DFT results

Mn5B6 (space group Cmmm), spins ferromagnetic by DFT-r2SCAN -> magnetic moment 1.02 μB/atom